When an O atom (bonded to 1 In, 1 Ga and 1 Zn; 3.91 Å from the defect) at an O vacancy holding one H (charge -1; as H on metal; the missing O was bonded to 1 In, 2 Ga and 1 Zn; nearest metals Ga at 1.9 Å, Ga at 2.2 Å, In at 2.3 Å, Ga at 2.9 Å and Zn at 3.0 Å) in low-density a-InGaZnO4 (ρ = 4.75 g/cm³) is calculated with r2SCAN (remark: such values missed their lab check; a learned potential made the glass; metals trap two of the electrons, and in HSE06 such forms are almost never as stable as charge +1), the electric quadrupole coupling constant C_Q of the O-17 nucleus is 6.26 MHz and the EFG tensor asymmetry is 0.23.